First-principles data

## fluorinated m-HfO2(-111) (18.3 F/nm²), one impact of a neutral 25 eV Ar atom, incident at 30° from the normal, on a line that passes 1.02 Å from F 1.2 Å above the top and 1.97 Å from F 1.0 Å above the top, slab at 0 K, at the moment of the greatest force on the projectile
PBEsol on r2SCAN geometries results
remark: not checked against measurements; one trajectory, not a mean
P.E. w.r.t. the resting slab and a non-interacting projectile: 6.41 eV

## Si(100)-(2×1) with Br-saturated dimers (1 Br on each dimer Si), one impact of a neutral 5 eV H atom, incident along the normal, on a line that passes 0.93 Å from Br 2.1 Å above the top and 0.70 Å from Si at the top, slab at 0 K, at the moment of the greatest force on the projectile
PBEsol on r2SCAN geometries results
remark: not checked against measurements; one trajectory, not a mean
P.E. w.r.t. the resting slab and a non-interacting projectile: 4.02 eV